Calculated properties

| Compound | Symmetry | Functional | Remark | Result |
|---|---|---|---|---|
| GaCaPO | P3m1 | hybrid DFT (HSE06) | - | computed band gap 2.7 eV |
| TaAg3Se4 | P-43m | rMS-RPBEl | doubtful | me* 0.50 m₀ |
| Zr4B2SbS | P-6m2 | hybrid DFT (HSE06) | - | DOS within ~0.2 eV of EF 0.318 states/eV per atom |
| CdNaAgSiS4 | I-4 | DFT (PBEsol) | - | bulk modulus K 53 GPa |